Calculations on a single Mo adatom on Cr-substituted Ru(0001) (Cr in 1/4 of the top layer) with r2SCAN+rVV10 (remark: not checked against measurements; the added element's arrangement is assumed) yield an Ea for hopping along the fast-diffusion direction of 1.066 eV.

With RPBE, we obtain for a Cu self-adatom on Cu(111) with 25 at.% Mg in the outermost layer (remark: not checked against measurements; the added element's arrangement is assumed) an Ea for hopping along the fast-diffusion direction of 0.503 eV and an activation energy for adatom exchange with a surface atom of 0.644 eV.

With HSE06//r2SCAN+rVV10, we obtain for an isolated Rh adatom on F-covered Si(111) (F bound 1:1 to the top-layer Si atoms) (remark: the same calculation in r2SCAN+rVV10 missed its lab check on barriers; it lies within the top layers, so is no ordinary adatom; may depend on the cell and k-mesh; an idealized termination) an Ea for hopping along the fast-diffusion direction of 1.648 eV.

With rev-vdW-DF2, we obtain for a lone B atom on otherwise adsorbate-free θ-TaN(0001) with Ta as the outermost layer (remark: the same calculation in r2SCAN+rVV10 missed its lab check on barriers) an Ea for hopping along the fast-diffusion direction of 0.630 eV.

With RPBE, we obtain for an individual Os adatom on the (0001) face of osmium (remark: the same calculation in r2SCAN+rVV10 missed its lab check on barriers) an Ea for hopping along the fast-diffusion direction of 0.761 eV.

Calculations on a single Cu adatom on one pseudomorphic layer of Pd grown on Mo(110) with RPBE (remark: not checked against measurements; the added element's arrangement is assumed) yield an Ea for hopping along the fast-diffusion direction of 0.231 eV.

Calculations on a single Rh adatom on one layer of pseudomorphic Ru on Rh(111) with GGA-PBEsol (remark: not checked against measurements; the added element's arrangement is assumed) yield an Ea for hopping along the fast-diffusion direction of 0.376 eV.

Calculations on a single Ru adatom on one layer of pseudomorphic Au on W(110) with r2SCAN+rVV10 (remark: not checked against measurements; the added element's arrangement is assumed) yield an Ea for hopping along the fast-diffusion direction of 0.450 eV and an activation energy for adatom exchange with a surface atom of 0.597 eV.

Calculations on a single W adatom on a pseudomorphic W monolayer on Ta(110) with GGA-PBEsol (remark: not checked against measurements; the added element's arrangement is assumed) yield an Ea for hopping along the fast-diffusion direction of 1.208 eV.

Calculations on an Ir self-adatom on Ir(111) with 25 at.% Ti in the outermost layer with RPBE (remark: not checked against measurements; the added element's arrangement is assumed) yield an Ea for hopping along the fast-diffusion direction of 0.411 eV.

With r2SCAN+rVV10, we obtain for an isolated Si adatom on Ni(111) (remark: this method missed its lab check on barriers) an Ea for hopping along the fast-diffusion direction of 0.116 eV.

Calculations on a homoepitaxial Ag adatom on Ag(111) under 3% biaxial compressive strain with r2SCAN+rVV10 (remark: not checked against measurements) yield an Ea for hopping along the fast-diffusion direction of 0.043 eV.

Calculations on a lone Mo atom adsorbed on Ti(0001) with both in-plane lattice constants expanded by 1.5% with GGA-PBEsol (remark: not checked against measurements; a lower route may have been missed; functionals disagree on its spin) yield an Ea for hopping along the fast-diffusion direction of 0.231 eV.